MoPd3Pt3(0001) (P63/m) by r2SCAN meta-GGA (remark: on (0001), S next to Mo, H to Pt) -> kinetic barrier to dissociation of surface-bound H2S with the r2SCAN meta-GGA 0.08 eV
Tm3Pd4Ge4(121) (Immm) by r2SCAN meta-GGA (remark: on (121), S next to Tm, H to Pd and Tm) -> kinetic barrier to dissociation of surface-bound H2S with the r2SCAN meta-GGA 0.07 eV, energy of the H2S dissociation transition state with the r2SCAN functional -0.686 eV
α-MgPd3(114) by r2SCAN meta-GGA (remark: on (114), next to Pd) -> kinetic barrier to dissociation of surface-bound H2S with the r2SCAN meta-GGA 0.01 eV, energy of the H2S dissociation transition state with the r2SCAN functional -0.706 eV
Pt3Ge2(102) (Pnma) by r2SCAN meta-GGA (remark: on (102), S next to Ge, H to Pt) -> kinetic barrier to dissociation of surface-bound H2S with the r2SCAN meta-GGA 0.08 eV, r2SCAN final-state (FS) energy of H2S split into neighbouring adsorbates -0.84 eV, energy of the H2S dissociation transition state with the r2SCAN functional -0.322 eV